PET-MAD-S 1.6 (machine-learned potential) run on hexagonal tantalum tungsten nitride (Ta3WN4) [P-6m2, no. 187] (remark: without LO-TO splitting) finished: highest-frequency Γ mode without LO–TO splitting = 594 cm⁻¹
MACE-MPA-0 (machine-learned potential) run on orthorhombic PdNi2AgCu2 intermetallic [Cmmm, no. 65] (remark: without LO-TO splitting) finished: highest-frequency Γ mode without LO–TO splitting = 257 cm⁻¹
DFT (LDA) run on orthorhombic GaAl2BSb4 [Amm2, no. 38] (remark: without LO-TO splitting) finished: highest-frequency Γ mode without LO–TO splitting = 490 cm⁻¹
vdW-DF-C09 run on PdSi2 [Fm-3m], on the lattice of NiSi2 (remark: without LO-TO splitting) finished: highest-frequency Γ mode without LO–TO splitting = 392 cm⁻¹